Calculated properties

Hf5H4S2 in I4/mmm, face: (0 0 1) / DFT (r2SCAN) / mean surface energy of the equilibrium shape 0.52 J/m² / share of the equilibrium shape on its main form of face 78 % / flatness of the equilibrium shape 6.82 / elongation of the equilibrium shape 1 / sphericity of the equilibrium shape 0.54 / formation energy of a 5 nm particle -0.767 eV per atom
Mg2MnN2 in Ibca, neutral Mg vacancy / r2SCAN+rVV10 / change of the net moment by a vacancy 2 μB
Ti6C5 in C2/m / DFT (r2SCAN) / volume 11 Å³/atom
(10-11)-oriented Mn4GaAlC2 surface in P-6m2 / DFT (r2SCAN) / surface energy 1.7 J/m2
RaBa(O2)2 in P21/m / r2SCAN+rVV10 / density 6.91 g/cm³ / energy above competing phases 25 meV/atom / cohesive energy 4.60 eV/atom
Y2Cu2O5 in Pm / r2SCAN+U / density 5.10 g/cm³ / energy above competing phases 91 meV/atom
ReTc3O in P-3m1 / DFT (r2SCAN) / volume 13 Å³/atom
LiAl2O2N in Cmc21 / G0W0 with the Bethe-Salpeter equation (from r2SCAN) / calculated optical gap by G0W0 and the Bethe-Salpeter equation 6.49 eV / energy of the lowest direct exciton by G0W0 and the Bethe-Salpeter equation 6.50 eV / calculated binding energy of the exciton that the optical gap counts 0.44 eV